First-principles data

With PBEsol+D3(BJ), we obtain for CsRbSrCaAs2 (Pmm2) (remark: doubtful: it includes the strain energy of another functional's geometry) an energy of mixing from Rb2SrCaAs2 and Cs2SrCaAs2 in the P-4m2 structure of 2.819 meV/atom.